Calculated properties

## Al2Rh2Ni3Ag (space group P-4m2, tetragonal)
GGA-PBEsol results
remark: doubtful: the cell and its end members may not have kept one structure
energy of mixing from Al4Ni3Ag and Rh4Ni3Ag in the P-4m2 structure: -214.3 meV/atom